Compound  Symmetry  System  Method  Result
MgYCu  P-62m  -  DFT (PBEsol)  mean density of states in a window of roughly ±0.4 eV centred on E_F 0.847 states/eV per atom
CoAl3  Cmcm  neutral Al vacancy (12-fold site), 24-atom cell  DFT (PBEsol)  mean density of states in a window of roughly ±0.4 eV centred on E_F 0.441 states/eV per atom; spin polarisation near the Fermi level -1.19 %; total magnetic moment per cell 0.134 μB; largest local spin magnetic moment μ_spin 0.160 μB